At the PBEsol level, trigonal gallium aluminum phosphide (Ga5AlP6) (P3m1, No. 156) (remark: doubtful) shows an electron effective mass of 0.17 m_0.
At the LDA+SOC level, tetragonal ordered Mg0.5Hg0.5I2 (P-4m2, No. 115) shows an electron effective mass of 0.27 m_0.
At the LDA level, monoclinic Li2ScAsS4 (C2/m, No. 12) shows an electron effective mass of 0.88 m_0.
According to rev-vdW-DF2, alpha-germanium monoselenide (Pnma, No. 62) (ε_[001] = +0.75%, uniaxial) has an electron effective mass of 0.24 m_0.